[ωB97M-V/SMD//B3LYP-D4] the first transition state in the aqueous cleavage of the Si-Si bond of SiH2(SiH3)-SiH3 (a cluster model of silicon) by HF2⁻, no further explicit waters, etchant at 1 mol/L, associative path; at this point: Si-F forms: Wiberg bond index of the Si–Si bond to the leaving group = 0.77, IAO-derived charge of the silicon center = 0.59 e, IAO charge on the leaving Si = 0.13 e, Wiberg index of the developing Si···F bond = 0.34
[hybrid DFT (HSE06)] O vacancy near the amorphous Al2O3/β-Ga2O3(-201) interface, β-Ga2O3 side of interface 1, 6.0 Å deep, site bound to 4 Ga atoms (remark: one site in one model; this method missed its lab check): thermodynamic transition level ε(+2/0) relative to the β-Ga2O3 VBM = 3.22 eV, transition level below conduction band of β-Ga2O3 (+2/0) = 0.97 eV, ε(+2/0) − E_VBM, a-Al2O3 = 2.52 eV, E_c − E(+2/0), amorphous Al2O3 = 2.91 eV
[PBEsol on r2SCAN+rVV10 geometries] Ru/o-HfO2/Ru stack in short circuit ((111)-oriented Pca2_1 film, (0001)-oriented metal), 6 cation planes thick, hcp Ru strained to fit the film, abrupt single-domain model, polarization counted from cubic fluorite, with 1/2 F added for each outermost cation at its top interface, polarized away from the top interface (remark: not checked against measurements): top-contact Schottky barrier for electrons minus that of the stoichiometric contact = 0.46 eV
[r2SCAN with a full core hole] amorphous indium-gallium oxide (1:5 In:Ga), O atom (neighbours Ga at 1.78 Å (which has 4 O), Ga at 1.98 Å (5 O), In at 2.11 Å (6 O)), quenched sample no. 3, free of defects, convolved with a 1 eV broadening function, energies calibrated on the observed peak of ZnO (remark: such values missed their lab check; a learned potential made the glass): oxygen K-edge XAS onset (0.25 Mb cross-section threshold) = 532.32 eV, centroid energy of the O K-edge absorption spectrum between 528 and 548 eV = 538.82 eV, O K-edge XANES peak energy (peak 1 of 4) = 534.2 eV, E_peak (O K-edge XAS, 2nd of 4 peaks) = 537.4 eV, O K-edge absorption peak energy (3rd of 4 peaks) = 540.9 eV, O K-edge XANES peak energy (peak 4 of 4) = 544.5 eV
[HSE06//r2SCAN+rVV10] initially bare m-WO3(001) after substitution of 2.8 O/nm² by 2 F per O removed, reaction O(surface) + 2 HF(g) → 2 F(surface) + H2O(g), 1.08 nm^2 surface supercell (remark: not checked against measurements): cumulative average reaction energy up to this coverage, starting from zero = -0.51 eV, mean energy of reaction for raising the coverage from 1.8 per nm² to this value = -0.60 eV
[CCSD(T)//ωB97X-D3(BJ)] gas-phase ion-pair formation e⁻ + ZnMe(iBu) → ZnMe⁻ + iBu⁺ (rearranged) + e⁻ (remark: not checked against measurements): 0 K thermochemical threshold energy = 8.88 eV
[DFT (r2SCAN)] niobium metal (Im-3m), pure shear stress on the (110) plane in the [1-10] direction (remark: not checked against measurements; in r2SCAN an instability sets in before the peak): γ_eng at τ_peak = 21 %
[hybrid DFT (HSE06)] diamond cubic silicon (Fd-3m), (Te_Si–B_Si) defect complex, charge 0, spin 1/2, about Cs symmetry, nucleus: Te with 1 B at 2.40 Å and 3 Si at 2.64 to 2.66 Å, part of the defect, 2.66 Å from the atom with the most spin (remark: the cell is far too small for this state; sensitive to the k-mesh; the isotropic part lacks core polarization; in a test radical the isotropic part was over 25% off the all-electron value): isotropic hyperfine constant a_iso of tellurium-125 = -3005 MHz, anisotropic ¹²⁵Te hyperfine constant b (A∥ = a + 2b) = -9.15 MHz